Calculated properties

orthorhombic PaBN (Cmcm)
functional: r2SCAN
enthalpy of formation: -1.3 eV atom⁻¹